DFT results

- bare W(110), reaction Mo(cht)(CO)3 → C10H7MoO3* + H* (by C-H scission; Mo(cht)(CO)3 = tricarbonyl(cycloheptatriene)molybdenum) at a full inhibitor layer of butanal (bound by butanal → C4H7O* + ½ H2; 4.0 per nm²), less one molecule per cell,, 1.48 nm² cell: optB88-vdW//r²SCAN+rVV10 (remark: not checked against measurements; no path to this product was searched; the inhibitors move aside, over an unknown barrier) reaction energy (from the separated reactants to the adsorbed products) -0.91 eV
- H-passivated Si(100)-2×1 with each dimer atom bonded to one H, reaction Mo(NtBu)2(NMe2)2 → MoC12H30N4(H)* (in which the surface's Si-H bond parts, with what it took from the surface in brackets; Mo(NtBu)2(NMe2)2 = bis(tert-butylimido)bis(dimethylamido)molybdenum), cell footprint 2.36 nm²: ωB97M-V//r²SCAN+rVV10 (remark: not checked against measurements) reaction energy (from the separated reactants to the adsorbed products) -0.71 eV
- clean Cu(110), reaction Ru(EtCp)2 → C14H17Ru* + H* (by C-H scission; Ru(EtCp)2 = bis(ethylcyclopentadienyl)ruthenium), cell footprint 1.08 nm²: optB88-vdW//r²SCAN+rVV10 (remark: not checked against measurements) reaction energy (from the separated reactants to the adsorbed products) -1.00 eV
- amorphous MoO3 with 4.1 OH/nm² (model of the native oxide on Mo), reaction [C2H5O]* + HfCl4 → Cl* + [C2H5O]HfCl3 at a full inhibitor layer of ethanol (bound by EtOH + OH* → C2H5O* + H2O; 3.4 per nm²), cell footprint 1.46 nm²: r²SCAN+rVV10 (remark: not checked against measurements; one patch of a glass that a learned potential made) reaction energy (from the separated reactants to the adsorbed products) -0.96 eV, reaction energy (from the separated reactants to the separated products) 0.08 eV
- a-Al2O3 with a surface OH coverage of 7.2 per nm², reaction O-H* + MoO2Cl2 → O-MoO2Cl* + HCl at a full inhibitor layer of (dimethylamino)dimethyl(octyl)silane (bound by SiMe2(nOct)(NMe2) + H* → SiC10H23* + C2H7N; 2.7 per nm²), cell footprint 1.11 nm²: ωB97M-V//r²SCAN+rVV10 (remark: not checked against measurements; one patch of a glass that a learned potential made; the slab has a lower form) reaction energy (from the separated reactants to the separated products) -0.05 eV
- clean (100) surface of TiN, reaction SiMe2(nOct)(NMe2) → C12H28NSi* + H* (by C-H scission, on the surface's metal atoms; SiMe2(nOct)(NMe2) = (dimethylamino)dimethyl(octyl)silane), cell footprint 1.78 nm²: optB88-vdW//r²SCAN+rVV10 (remark: not checked against measurements) reaction energy (from the separated reactants to the adsorbed products) -1.08 eV
- wurtzite CoO(0001) with 5.7 bridging OH per nm² (a model of cobalt's native oxide), reaction O-H* + MoO2Cl2 → O-MoO2Cl* + HCl at a full inhibitor layer of acetylacetone (enol) (bound by Hacac + OH* → C5H7O2* + H2O; 2.8 per nm²), 1.40 nm² cell: HSE06-D3(BJ)//r²SCAN+rVV10 (remark: not checked against measurements) reaction energy (from the separated reactants to the separated products) -1.03 eV
- bare Ru(0001), reaction Ru(tmm)(CO)3 → C7H5O3Ru* + H* (by C-H scission; Ru(tmm)(CO)3 = tricarbonyl(trimethylenemethane)ruthenium) at a full inhibitor layer of phenylphosphonic acid (bound by PhPO3H2 → PC6H6O3* + ½ H2; 1.9 per nm²), 1.57 nm² cell: r²SCAN+rVV10 (remark: not checked against measurements; the inhibitors move aside, over an unknown barrier) reaction energy (from the separated reactants to the adsorbed products) 0.57 eV